BaCa2Ni3Sn3Ge6 in Fmm2 was studied in BLYP (remark: doubtful: it includes the strain energy of another functional's geometry), where its mixing energy relative to BaNiSnGe2 and CaNiSnGe2 in the I4mm structure equals 5.574 meV/atom.
Within BLYP, Ba2CaNi3Sn3Ge6 in Fmm2, #42 (remark: doubtful: it includes the strain energy of another functional's geometry) is found to have a mixing energy relative to BaNiSnGe2 and CaNiSnGe2 in the I4mm structure of 6.190 meV/atom.